Relaxed structures from a DFT study of an O vacancy near the interface of amorphous Al2O3 on bixbyite In2O3(001)

They can include metastable forms and reference structures, such as a clean host or a free molecule. Learned potentials proposed many of the starting structures, and made any amorphous part.

A periodic cell (Al88In96O275, charge +1, net moment 1 μB), relaxed in HSE06:
459
Lattice="10.1571 10.1571 0 -10.1571 10.1571 0 0 0 26.5713" pbc="T T T"
O -0.552 3.204 -0.001
O 1.579 11.275 0.022
O -0.594 13.349 -0.001
O -3.624 3.994 0.168
O -3.738 14.118 0.191
O 1.945 14.661 0.184
O 1.958 4.476 0.267
O -6.298 9.463 0.353
O 3.88 9.464 0.367
In -7.494 7.741 0.906
In 2.685 7.762 0.953
In 0.099 15.102 1.02
In -2.259 2.673 1.139
In 0.09 4.942 1.074
In -2.553 7.723 1.146
In 7.607 7.756 1.13
In 0.213 9.802 1.084
In -2.302 12.833 1.124
In 0.211 19.987 1.062
In 2.72 2.771 1.248
In -4.842 5.401 1.195
In -4.874 10.705 1.249
In 2.722 12.968 1.195
In 5.355 5.422 1.269
In 5.289 10.721 1.26
O -0.831 1.229 2.113
O 1.201 6.404 2.149
O -3.848 9.073 2.137
O 6.318 9.087 2.133
O -0.852 11.374 2.11
O 1.187 16.572 2.122
O 4.196 14.187 2.238
O -6.165 6.775 2.295
O 4.011 6.777 2.335
O -5.958 14.186 2.257
O -8.45 9.15 2.397
O 1.717 9.139 2.426
O -1.389 4.122 2.495
O -3.388 6.302 2.511
O -1.088 8.639 2.482
O 3.662 11.499 2.549
O -1.41 14.285 2.467
O -3.36 16.502 2.518
O -1.086 18.811 2.462
O -6.482 11.48 2.591
O -3.662 11.869 2.636
O 6.506 11.876 2.64
O 1.383 13.783 2.645
O 1.395 3.601 2.698
In 2.657 5.226 3.321
In -2.336 10.264 3.318
In 7.831 10.272 3.33
In 2.65 15.39 3.296
In -4.648 7.719 3.627
In 0.487 7.737 3.647
In -0.159 12.817 3.632
In 0.476 17.9 3.625
In -0.164 2.665 3.694
In 5.521 7.761 3.664
In -5.219 12.828 3.772
In 4.91 12.832 3.761
In -7.521 10.287 3.968
In 2.668 10.306 3.98
In -2.345 15.399 4.029
In -2.369 5.212 4.05
O -6.171 8.704 4.724
O 1.386 1.679 4.846
O -1.049 6.795 4.804
O 4.01 8.722 4.758
O 1.34 11.851 4.826
O -3.685 13.837 4.841
O 6.438 13.837 4.828
O -1.048 16.968 4.805
O 3.673 4.113 4.927
O 1.737 6.341 4.887
O -3.37 9.173 4.852
O 6.79 9.184 4.854
O -1.421 11.429 4.875
O 8.764 11.421 4.872
O 3.65 14.295 4.909
O 1.727 16.505 4.865
O -3.841 6.45 5.241
O 6.326 6.422 5.233
O -8.911 9.097 5.199
O 1.255 9.099 5.204
O -0.906 14.206 5.22
O -0.952 4.024 5.265
O 4.086 11.49 5.283
O -5.947 11.519 5.375
In -4.99 9.86 6.137
In 0.155 0.482 6.229
In -2.382 2.691 6.228
In 2.689 2.699 6.245
In 0.155 5.578 6.221
In -7.511 7.752 6.211
In -2.388 7.783 6.197
In 2.678 7.772 6.211
In 7.748 7.778 6.208
In 5.225 9.968 6.206
In 0.158 10.635 6.202
In -2.281 12.93 6.182
In 2.675 12.862 6.22
In -4.938 15.052 6.239
In 5.215 15.055 6.235
In 0.167 15.751 6.218
O 1.272 4.047 7.212
O -6.055 6.449 7.199
O 4.101 6.433 7.205
O -0.958 9.11 7.19
O 6.339 11.517 7.177
O 1.253 14.198 7.212
O -0.976 19.262 7.18
O -6.54 9.18 7.533
O 3.634 9.206 7.543
O -1.447 16.488 7.544
O -1.04 1.717 7.638
O -3.366 4.123 7.554
O -1.435 6.378 7.554
O 1.335 6.812 7.643
O 6.404 8.754 7.619
O -3.76 8.919 7.616
O -8.442 11.438 7.588
O 1.673 11.439 7.585
O -1.115 11.875 7.63
O -3.379 14.153 7.584
O 1.323 16.961 7.647
O -6.136 13.836 7.699
O 4.014 13.824 7.67
In 2.665 5.261 8.449
In 7.747 10.325 8.403
In 2.683 15.397 8.441
In -2.322 10.289 8.459
In 0.486 2.708 8.767
In -5.307 7.812 8.756
In -0.188 7.767 8.777
In 4.86 7.802 8.753
In 0.496 12.863 8.772
In 5.566 12.866 8.771
In -0.218 17.938 8.764
In -4.673 13 8.936
In -2.4 5.253 9.085
In -7.504 10.32 9.107
In 2.673 10.328 9.104
In -2.381 15.408 9.1
O 6.414 6.827 9.833
O -3.741 6.862 9.809
O -3.419 11.491 9.787
O -1.053 3.676 9.863
O 1.331 8.766 9.896
O 8.715 9.211 9.929
O 6.785 11.455 9.932
O 4.007 11.896 9.928
O -1.045 13.819 9.87
O 1.317 18.914 9.884
O 1.696 4.135 9.987
O 3.633 6.399 9.969
O -1.409 9.213 9.966
O -6.174 11.901 9.966
O 1.702 14.291 9.987
O 3.63 16.554 9.96
O -3.8 4.087 10.294
O -0.974 6.44 10.327
O -6.091 9.167 10.305
O 4.083 9.163 10.312
O -0.965 16.589 10.327
O 1.237 1.367 10.352
O 1.248 11.529 10.356
O -3.769 14.274 10.358
In -2.385 2.726 11.276
In 0.126 4.89 11.306
In -4.916 5.621 11.274
In 5.241 5.657 11.314
In -7.489 7.825 11.305
In -2.426 7.795 11.293
In 2.684 7.838 11.309
In 7.72 7.803 11.281
In 0.14 10.008 11.331
In -4.997 10.688 11.334
In 5.19 10.7 11.322
In -2.35 12.884 11.289
In 0.149 15.05 11.318
In 0.107 20.16 11.302
In 2.642 2.692 11.371
In 2.681 12.852 11.353
O 6.284 9.15 12.221
O -3.86 9.164 12.205
O -6.034 14.216 12.155
O 4.129 14.212 12.174
O 1.231 6.443 12.343
O -0.993 1.38 12.369
O -0.988 11.544 12.374
O 1.237 16.595 12.361
O -1.418 4.131 12.629
O -3.366 6.379 12.592
O -1.058 8.786 12.643
O -8.481 9.205 12.647
O -3.751 11.983 12.566
O 6.411 11.977 12.624
O -3.353 16.545 12.617
O -1.065 18.933 12.632
O -6.129 6.89 12.677
O 4.022 6.895 12.698
O 1.688 9.205 12.671
O -1.393 14.292 12.653
O 1.337 3.666 12.756
O -6.538 11.481 12.845
O 3.613 11.481 12.849
O 1.364 13.821 12.763
In 2.72 5.287 13.388
In -2.487 10.304 13.43
In 7.668 10.298 13.422
In 2.747 15.44 13.405
In 0.4 7.758 13.803
In -5.233 12.925 13.834
In 0.388 17.917 13.799
In -0.184 2.734 13.917
In -4.642 7.748 13.929
In 5.51 7.766 13.947
In -0.156 12.906 13.939
In 4.92 12.896 13.855
In -2.29 5.317 14.148
In -2.274 15.485 14.168
In -7.601 10.23 14.274
In 2.556 10.241 14.3
O 3.812 4.262 14.803
O -1.237 6.989 14.85
O 3.888 14.453 14.831
O -3.171 8.957 14.86
O 6.985 8.969 14.869
O -1.233 17.15 14.883
O -5.977 9.08 14.967
O 4.157 9.071 14.996
O 1.056 1.419 15.067
O -3.446 3.564 15.067
O -4.328 11.438 15.147
O 1.06 11.589 15.099
O -3.431 13.76 15.081
O -4.035 6.149 15.243
O 2.125 6.295 15.248
O -1.478 11.298 15.192
O 8.671 11.29 15.191
O 5.785 11.405 15.207
O -0.824 4.174 15.317
O 6.117 6.164 15.259
O 2.156 16.443 15.255
O 1.098 8.921 15.44
O -0.792 14.33 15.37
O 1.114 19.076 15.416
Al -2.889 12.191 15.786
Al 7.241 12.156 15.785
Al -2.147 8.076 15.929
Al 7.989 8.083 15.947
Al -5.357 10.345 16.037
Al -0.015 0.18 16.082
Al -0.014 10.343 16.104
Al 4.759 10.313 16.104
Al -4.163 4.722 16.224
O -6.804 11.346 16.231
Al 3.045 4.931 16.28
O 3.328 11.337 16.284
Al -4.121 14.916 16.267
Al 3.1 15.115 16.305
O 1.586 3.875 16.407
O 1.647 14.053 16.448
Al 1.915 2.098 16.711
Al 0.033 4.776 16.713
Al 1.655 7.291 16.682
Al 1.732 17.473 16.671
Al 1.915 12.268 16.771
Al 0.093 14.936 16.758
O -1.027 9.069 16.914
O -1.015 19.219 16.903
O -5.525 14.263 17.118
O 0.088 6.506 17.198
O 4.631 14.243 17.159
O 0.187 16.666 17.221
O -3.097 7.617 17.338
O -2.72 4.865 17.363
O 7.051 7.624 17.36
O -2.68 15.056 17.404
O 0.634 1.086 17.518
O -4.495 9.982 17.502
O 0.63 11.24 17.55
O 2.832 6.113 17.637
O 5.55 9.906 17.596
O 7.292 12.214 17.55
O -2.827 12.263 17.551
O 3.037 16.386 17.605
O 1.435 8.483 18.037
O 1.467 18.712 17.978
O -0.416 3.934 18.299
Al -0.278 18.305 18.332
O 2.446 2.781 18.45
Al -2.182 3.477 18.401
Al -2.682 6.296 18.383
Al -0.334 8.121 18.353
Al -2.13 13.661 18.43
O -0.357 14.125 18.378
Al -2.572 16.504 18.402
Al -4.268 8.421 18.465
O 2.427 12.963 18.529
Al 5.838 8.307 18.583
Al -5.99 13.356 18.553
Al 4.148 13.39 18.614
Al -3.62 11.021 18.71
Al 6.493 10.984 18.716
O -5.956 8.217 18.924
O 4.131 7.977 18.975
O -4.194 6.502 19.231
Al 1.083 3.597 19.325
Al -6.354 6.42 19.307
Al -7.558 8.761 19.292
Al 0.75 10.847 19.288
Al -9.409 10.88 19.262
Al 3.319 6.192 19.401
O 6.219 6.609 19.416
O -1.376 6.947 19.429
Al 2.59 8.7 19.351
O -5.156 11.96 19.361
O 5.005 11.99 19.399
O -1.252 17.133 19.433
Al 1.102 13.736 19.483
O -3.319 9.421 19.562
O 6.812 9.422 19.59
O -0.429 9.518 19.614
O -0.414 19.698 19.595
O -3.257 3.923 19.702
O 4.287 4.554 19.662
O -3.219 14.07 19.727
O 4.203 14.75 19.717
O -7.72 10.44 19.777
O 2.453 10.406 19.763
O -2.451 11.603 20.038
O 7.71 11.619 20.033
O 2.216 17.424 20.124
O 0.29 2.209 20.152
O 1.864 4.899 20.208
O 0.284 12.319 20.207
O 2.112 7.324 20.32
Al -4.247 5.301 20.615
Al 8.229 9.851 20.643
O 1.822 14.884 20.624
Al -4.217 15.469 20.59
Al -1.924 9.851 20.66
Al -6.209 11.179 20.769
Al 3.922 11.158 20.787
Al -3.627 12.732 20.933
Al 6.46 12.729 20.907
O 4.285 6.239 21.221
O -5.76 6.377 21.19
Al -1.596 6.795 21.249
Al -1.642 16.972 21.23
Al 3.717 4.236 21.43
Al -0.914 2.277 21.542
O -7.043 12.634 21.517
O 3.082 12.587 21.52
Al 3.616 14.373 21.49
Al 1.576 16.477 21.453
Al 1.662 6.153 21.638
Al -0.826 12.429 21.648
O -2.871 5.706 21.69
O -4.603 11.392 21.737
O 5.532 11.376 21.737
O -2.862 15.847 21.734
O -2.268 8.383 21.793
O 7.868 8.397 21.787
O -6.416 9.515 21.78
O 3.745 9.478 21.779
O -4.685 14.097 21.795
O 5.429 14.104 21.784
O -0.112 6.119 21.987
O -0.989 10.692 22.042
O 9.173 10.703 22
O -0.134 16.335 21.955
O -2.417 2.962 22.088
O -2.348 13.129 22.111
Al -6.143 7.746 22.219
Al 3.985 7.701 22.191
O 0.135 3.391 22.487
O 0.229 13.55 22.575
O 2.48 4.67 22.654
Al 1.815 2.867 22.796
O 2.379 17.469 22.756
O 2.404 7.337 22.873
O -8.669 11.146 22.943
Al 1.903 12.948 22.923
O 1.493 11.076 22.953
Al -3.245 4.228 23.083
Al -3.2 14.409 23.085
O 2.797 14.615 23.068
Al 2.939 10.112 23.215
Al -7.216 10.194 23.194
Al -3.207 8.301 23.347
Al 6.923 8.326 23.335
Al 0.005 0.089 23.387
Al -0.203 4.953 23.389
Al 0.006 10.206 23.418
Al -0.175 15.147 23.363
O 5.218 7.729 23.487
O -4.927 7.761 23.517
Al -4.417 11.349 23.485
Al 5.711 11.355 23.48
O 0.127 18.735 23.93
O 0.124 8.549 23.972
O -3.253 10.023 23.991
O 6.89 10.042 23.985
O -1.735 4.681 24.144
O -6.042 11.093 24.134
O 4.098 11.064 24.13
O -1.701 14.886 24.138
O -4.04 5.396 24.163
O -3.974 12.887 24.177
O 6.151 12.894 24.172
O -4.017 15.549 24.18
O -2.194 7.383 24.433
O -2.207 17.594 24.43
O 0.913 16.009 24.495
Al 1.771 17.818 24.481
O 1.652 3.152 24.581
O 0.865 5.854 24.555
Al 1.764 7.683 24.553
O -7.637 9.324 24.611
O 2.509 9.326 24.681
O 1.69 13.156 24.692
O -0.664 1.059 24.771
O -0.666 11.172 24.805
Al 4.835 6.342 24.896
Al -5.299 6.375 24.914
Al 2.413 14.922 25.021
Al 2.326 4.851 25.158
Al -2.656 5.806 25.244
Al -2.641 16.016 25.218
O 4.108 4.568 25.275
Al -0.697 7.763 25.409
Al -2.233 10.481 25.395
Al 7.925 10.526 25.372
O 3.166 16.982 25.383
Al -0.694 17.974 25.384
O 3.142 6.79 25.47
O 4.203 14.777 25.543
Al 0.481 2.248 25.567
Al 0.456 12.349 25.628
Al -4.896 13.41 25.582
Al 5.323 13.404 25.632
Al -6.931 10.606 25.742
Al 3.225 10.614 25.767
O -4.092 6.737 26.293
O 6.036 6.713 26.294
O 0.887 8.051 26.343
O -1.54 9.125 26.332
O 8.627 9.173 26.314
O 0.891 18.233 26.303
O 4.234 12.14 26.444
O -1.351 6.327 26.537
O -8.562 11.312 26.517
O -3.212 11.294 26.543
O 6.948 11.333 26.529
O -5.943 12.144 26.45
O -1.353 16.521 26.514

A periodic cell (Al88In96O275), relaxed in HSE06:
459
Lattice="10.1571 10.1571 0 -10.1571 10.1571 0 0 0 26.5713" pbc="T T T"
O -3.714 3.996 0.176
O -3.713 14.153 0.174
O 1.945 4.491 0.258
O 1.948 14.653 0.258
O -6.286 9.493 0.363
O 3.874 9.493 0.359
In -7.476 7.784 0.957
In 2.683 7.784 0.951
In -2.288 2.692 1.124
In 0.086 4.952 1.086
In -2.544 7.76 1.148
In 7.614 7.763 1.149
In 0.215 9.841 1.073
In -2.285 12.849 1.121
In 0.089 15.113 1.086
In 0.214 19.998 1.081
In 2.71 2.792 1.246
In 2.715 12.953 1.243
In -4.798 5.442 1.278
In 5.358 5.44 1.272
In -4.864 10.735 1.251
In 5.293 10.735 1.251
O -0.845 1.244 2.104
O 1.198 6.432 2.14
O -3.841 9.099 2.132
O 6.316 9.098 2.133
O -0.842 11.401 2.096
O 1.199 16.591 2.144
O -5.968 14.208 2.241
O 4.192 14.21 2.244
O -6.147 6.804 2.34
O 4.01 6.8 2.329
O -8.439 9.175 2.42
O 1.719 9.172 2.412
O -1.417 4.136 2.484
O -3.358 6.351 2.532
O -1.076 8.664 2.467
O -1.412 14.294 2.485
O -3.358 16.507 2.529
O -1.079 18.825 2.478
O -6.49 11.504 2.563
O 3.666 11.505 2.552
O -3.655 11.894 2.629
O 6.498 11.891 2.632
O 1.371 3.634 2.686
O 1.376 13.795 2.685
In 2.652 5.251 3.318
In -2.328 10.28 3.32
In 7.825 10.285 3.331
In 2.656 15.408 3.323
In 0.484 7.76 3.647
In -0.18 2.676 3.687
In -4.633 7.776 3.68
In 5.524 7.769 3.671
In -0.171 12.83 3.68
In 0.486 17.919 3.654
In -5.241 12.848 3.761
In 4.915 12.842 3.769
In -7.488 10.317 4.002
In 2.67 10.314 3.991
In -2.365 5.227 4.065
In -2.359 15.387 4.062
O 1.351 1.701 4.838
O -1.046 6.808 4.803
O 4.01 8.729 4.758
O -6.13 8.762 4.779
O 1.356 11.858 4.837
O -3.718 13.849 4.826
O 6.442 13.842 4.829
O -1.044 16.962 4.806
O 3.654 4.15 4.916
O 1.728 6.362 4.88
O -3.347 9.185 4.854
O 6.791 9.191 4.855
O -1.393 11.417 4.859
O 8.747 11.432 4.87
O 3.658 14.298 4.916
O 1.736 16.523 4.883
O -3.835 6.443 5.243
O 6.322 6.439 5.239
O -8.901 9.114 5.21
O 1.261 9.109 5.2
O -0.953 4.034 5.26
O -6.041 11.534 5.308
O 4.1 11.494 5.28
O -0.962 14.18 5.267
In 0.152 0.495 6.226
In -2.382 2.698 6.232
In 2.669 2.72 6.232
In 0.156 5.589 6.222
In -7.476 7.789 6.22
In -2.391 7.783 6.21
In 2.675 7.778 6.214
In 7.753 7.782 6.211
In -4.894 10.025 6.219
In 5.228 9.97 6.21
In 0.165 10.643 6.218
In -2.388 12.828 6.2
In 2.687 12.864 6.23
In -4.947 15.062 6.239
In 5.219 15.062 6.245
In 0.158 15.741 6.222
O 1.259 4.055 7.214
O -6.057 6.447 7.202
O 4.096 6.443 7.204
O -0.947 9.106 7.184
O 6.338 11.521 7.182
O 1.264 14.205 7.207
O -0.977 19.274 7.175
O -6.507 9.211 7.548
O 3.638 9.21 7.544
O -1.438 16.507 7.548
O -1.045 1.726 7.639
O -3.363 4.125 7.558
O -1.426 6.364 7.556
O 1.338 6.817 7.645
O -3.733 8.814 7.633
O 6.406 8.757 7.622
O -8.45 11.446 7.588
O 1.701 11.443 7.587
O -1.076 11.869 7.637
O -3.387 14.209 7.569
O 1.33 16.974 7.642
O -6.148 13.836 7.686
O 4.021 13.828 7.676
In 2.667 5.257 8.445
In -2.36 10.299 8.422
In 7.749 10.327 8.402
In 2.679 15.407 8.435
In 0.488 2.707 8.768
In -5.297 7.809 8.753
In -0.196 7.775 8.77
In 4.859 7.801 8.752
In 0.492 12.864 8.762
In 5.569 12.865 8.776
In -0.212 17.941 8.758
In -4.643 12.928 8.851
In -2.394 5.25 9.09
In -7.489 10.325 9.103
In 2.674 10.326 9.107
In -2.393 15.403 9.086
O -3.745 6.837 9.828
O 6.409 6.824 9.831
O -3.401 11.47 9.848
O -1.05 3.67 9.871
O 1.329 8.762 9.895
O -1.424 9.215 9.947
O 8.717 9.212 9.925
O 6.787 11.449 9.938
O 4.012 11.892 9.929
O -1.052 13.82 9.862
O 1.32 18.919 9.887
O 1.698 4.134 9.989
O 3.629 6.395 9.967
O -6.165 11.898 9.961
O 1.7 14.289 9.977
O 3.629 16.552 9.96
O -3.795 4.075 10.299
O -0.97 6.438 10.33
O -6.086 9.16 10.318
O 4.083 9.159 10.315
O -3.792 14.245 10.323
O -0.972 16.59 10.321
O 1.24 1.366 10.355
O 1.248 11.525 10.354
In -2.384 2.72 11.28
In 0.129 4.885 11.307
In -4.917 5.614 11.273
In 5.237 5.628 11.291
In -7.485 7.825 11.3
In -2.434 7.793 11.281
In 2.681 7.829 11.306
In 7.719 7.799 11.269
In 0.126 10.003 11.311
In -4.986 10.686 11.33
In 5.19 10.697 11.323
In 2.677 12.847 11.342
In -2.373 12.873 11.275
In 0.134 15.042 11.299
In 0.11 20.159 11.299
In 2.654 2.687 11.363
O -3.868 9.148 12.215
O 6.285 9.146 12.223
O -6.032 14.204 12.165
O 4.127 14.204 12.164
O 1.228 16.589 12.347
O -0.992 1.375 12.376
O 1.231 6.433 12.351
O -0.994 11.532 12.37
O -1.413 4.124 12.636
O -3.366 6.372 12.598
O -1.065 8.778 12.634
O -3.749 11.969 12.602
O 6.412 11.976 12.632
O -1.411 14.281 12.629
O -3.361 16.537 12.6
O -1.07 18.933 12.625
O -6.136 6.879 12.679
O 4.023 6.883 12.689
O -8.485 9.195 12.657
O 1.678 9.195 12.663
O 1.347 13.811 12.742
O 1.342 3.657 12.757
O 3.616 11.47 12.841
O -6.543 11.467 12.851
In 2.729 5.276 13.387
In -2.49 10.288 13.427
In 7.668 10.292 13.426
In 2.73 15.431 13.381
In 0.386 7.751 13.793
In 0.383 17.912 13.785
In -0.176 2.727 13.918
In -4.645 7.743 13.926
In 5.518 7.751 13.929
In -5.242 12.893 13.851
In -0.169 12.888 13.91
In 4.913 12.891 13.857
In -2.294 5.311 14.147
In -2.29 15.472 14.142
In -7.599 10.214 14.283
In 2.564 10.22 14.282
O 3.817 4.247 14.809
O 3.81 14.398 14.807
O -1.246 6.983 14.855
O -3.177 8.951 14.87
O 6.985 8.958 14.874
O -1.244 17.144 14.853
O -5.991 9.049 14.979
O 4.167 9.05 14.983
O 1.052 1.403 15.074
O -3.446 3.571 15.087
O 1.052 11.562 15.069
O -3.446 13.726 15.079
O -4.049 6.141 15.245
O 6.114 6.143 15.243
O -1.487 11.28 15.194
O 8.671 11.283 15.2
O -4.358 11.399 15.193
O 5.794 11.403 15.207
O 2.14 16.432 15.248
O -0.823 4.161 15.327
O 2.139 6.275 15.251
O -0.822 14.319 15.32
O 1.102 8.897 15.433
O 1.099 19.052 15.431
Al -2.91 12.157 15.785
Al 7.246 12.158 15.79
Al -2.16 8.066 15.942
Al 7.999 8.068 15.944
Al -0.02 0.17 16.088
Al -5.378 10.291 16.08
Al -0.019 10.324 16.084
Al 4.776 10.291 16.088
O -6.819 11.311 16.245
O 3.332 11.309 16.246
Al -4.133 14.895 16.249
Al -4.134 4.739 16.255
Al 3.05 4.921 16.283
Al 3.047 15.078 16.28
O 1.595 3.859 16.412
O 1.592 14.016 16.411
Al 1.915 2.08 16.718
Al 0.048 4.765 16.714
Al 1.665 7.285 16.67
Al 1.912 12.239 16.718
Al 0.046 14.922 16.712
Al 1.663 17.442 16.666
O -1.02 9.056 16.913
O -1.02 19.214 16.916
O -5.529 14.249 17.118
O 4.625 14.249 17.118
O 0.102 6.496 17.188
O 0.1 16.652 17.186
O -2.702 4.875 17.395
O -3.093 7.601 17.357
O 7.064 7.602 17.357
O -2.701 15.031 17.391
O 0.638 1.066 17.526
O 0.636 11.223 17.523
O 2.846 6.112 17.639
O -4.584 9.895 17.579
O 5.571 9.895 17.585
O -2.86 12.215 17.553
O 7.299 12.215 17.558
O 2.843 16.268 17.637
O 1.46 8.488 18.024
O 1.459 18.643 18.022
O -0.398 3.931 18.31
O -0.4 14.086 18.307
Al -2.163 3.472 18.411
Al -2.566 6.32 18.401
Al -0.297 8.136 18.355
Al -2.165 13.628 18.408
Al -2.566 16.476 18.399
Al -0.298 18.294 18.356
O 2.452 2.77 18.461
O 2.45 12.927 18.46
Al -4.303 8.294 18.575
Al 5.855 8.294 18.577
Al -5.988 13.357 18.559
Al 4.168 13.357 18.559
Al -3.651 10.97 18.716
Al 6.507 10.969 18.72
O -6.015 7.988 18.971
O 4.142 7.989 18.974
Al 1.095 3.585 19.344
Al -7.557 8.707 19.346
Al 2.6 8.707 19.35
Al -9.395 10.858 19.267
Al 0.761 10.859 19.265
Al 1.094 13.743 19.342
Al 3.356 6.214 19.395
O -3.945 6.593 19.4
O 6.212 6.592 19.399
O -1.255 6.954 19.446
O -5.149 11.968 19.378
O 5.007 11.969 19.38
Al 3.353 16.37 19.394
O -1.256 17.11 19.445
O -3.34 9.408 19.594
O 6.82 9.406 19.596
O -0.418 9.537 19.599
O -0.416 19.693 19.601
O -3.222 3.905 19.723
O 4.289 4.563 19.656
O -3.223 14.062 19.721
O 4.289 14.72 19.656
O -7.698 10.414 19.763
O 2.458 10.416 19.762
O -2.442 11.6 20.042
O 7.715 11.599 20.045
O 0.301 2.189 20.158
O 1.882 4.878 20.242
O 0.301 12.347 20.156
O 1.88 15.037 20.239
O 2.117 7.322 20.306
O 2.117 17.48 20.306
Al -4.211 5.314 20.596
Al -4.211 15.471 20.595
Al -1.918 9.833 20.653
Al 8.241 9.832 20.655
Al -6.224 11.172 20.776
Al 3.932 11.174 20.776
Al -3.667 12.725 20.918
Al 6.49 12.726 20.92
O -5.868 6.261 21.213
O 4.29 6.261 21.213
Al -1.586 6.784 21.252
Al -1.587 16.941 21.252
Al 3.693 4.243 21.414
Al 3.694 14.402 21.415
O -7.055 12.636 21.508
O 3.101 12.638 21.508
Al -0.895 2.265 21.553
Al 1.672 6.162 21.639
Al -0.895 12.423 21.552
Al 1.672 16.32 21.638
O -2.844 5.678 21.733
O -4.623 11.389 21.737
O 5.533 11.389 21.738
O -2.843 15.834 21.731
O -2.255 8.373 21.794
O 7.902 8.373 21.796
O -6.414 9.502 21.781
O 3.741 9.502 21.779
O -4.705 14.106 21.787
O 5.452 14.106 21.788
O -0.097 6.12 21.996
O -0.973 10.694 22.01
O 9.185 10.693 22.012
O -0.097 16.278 21.996
O -2.397 2.946 22.11
O -2.397 13.103 22.109
Al -6.165 7.72 22.194
Al 3.992 7.721 22.194
O 0.148 3.391 22.488
O 0.148 13.549 22.487
O 2.492 4.675 22.679
O 2.491 14.834 22.677
Al 1.825 2.862 22.806
Al 1.825 13.02 22.806
O 2.409 7.35 22.867
O -8.655 11.136 22.95
O 1.502 11.137 22.949
O 2.409 17.508 22.868
Al -3.209 4.244 23.087
Al -3.209 14.401 23.086
Al -7.21 10.163 23.21
Al 2.945 10.163 23.209
Al -3.21 8.31 23.338
Al 6.947 8.31 23.339
Al 0.015 0.089 23.404
Al -0.183 4.957 23.395
Al 0.014 10.247 23.403
Al -0.182 15.116 23.396
O -4.927 7.739 23.482
O 5.231 7.741 23.482
Al -4.421 11.36 23.481
Al 5.736 11.36 23.482
O 0.126 8.588 23.962
O -3.25 10.036 23.98
O 6.908 10.036 23.982
O 0.127 18.745 23.965
O -6.039 11.088 24.132
O 4.118 11.088 24.13
O -1.711 4.697 24.162
O -4.018 5.397 24.18
O -3.989 12.899 24.174
O 6.169 12.899 24.175
O -1.711 14.855 24.162
O -4.019 15.555 24.178
O -2.198 7.411 24.439
O -2.196 17.569 24.441
Al 1.771 7.711 24.545
Al 1.772 17.869 24.546
O 1.645 3.161 24.587
O 0.873 5.879 24.556
O 1.645 13.322 24.586
O 0.872 16.039 24.557
O -7.645 9.36 24.663
O 2.511 9.359 24.662
O -0.659 1.065 24.783
O -0.66 11.223 24.782
Al -5.319 6.357 24.899
Al 4.839 6.357 24.898
Al 2.326 4.866 25.151
Al -2.647 5.836 25.243
Al 2.326 15.026 25.151
Al -2.648 15.994 25.243
O 4.108 4.592 25.29
O 4.107 14.751 25.286
Al -0.694 7.798 25.401
Al -2.224 10.517 25.378
Al 7.934 10.518 25.379
Al -0.692 17.956 25.404
O 3.149 6.823 25.466
O 3.148 16.981 25.467
Al 0.472 2.265 25.581
Al 0.473 12.423 25.579
Al -4.89 13.435 25.584
Al 5.267 13.438 25.583
Al -6.924 10.642 25.758
Al 3.234 10.643 25.756
O -4.123 6.725 26.297
O 6.035 6.726 26.295
O 0.891 8.088 26.331
O -1.533 9.164 26.318
O 8.626 9.165 26.323
O 0.892 18.247 26.337
O -5.939 12.172 26.442
O 4.219 12.174 26.439
O -1.357 6.359 26.539
O -8.564 11.341 26.536
O -3.205 11.327 26.527
O 1.596 11.343 26.531
O 6.953 11.325 26.53
O -1.356 16.518 26.541
O -0.575 3.227 26.567
O -0.572 13.388 26.565
